Computed values

1. tetragonal zirconium tantalum vanadium germanide (ZrTaV2Ge2) (P4mm, No. 99), neutral zirconium self-interstitial, vs. pure elements, 24 atoms/cell: PET-OMAD-S (machine-learned potential) defect formation energy 7.37 eV
2. tetragonal Cr-Ir-Rh compound CrIr2Rh (P4/mmm, No. 123), neutral rhodium vacancy, vs. pure elements, 32 atoms/cell: MACE-MPA-0 (machine-learned potential) defect formation energy 2.66 eV
3. tetragonal ZrTiSi2Se2 (P4mm, No. 99), neutral silicon-on-selenium antisite defect (4-fold site), vs. pure elements, 24 atoms/cell: LAK (remark: doubtful: it includes the strain energy of another functional's geometry) defect formation energy 2.14 eV
4. monoclinic BaSr2Mn2Si4O14 (C2, No. 5), neutral silicon vacancy (site 1 of 2), vs. pure elements, 46 atoms/cell: N12 (remark: doubtful: it includes the strain energy of another functional's geometry) defect formation energy 8.56 eV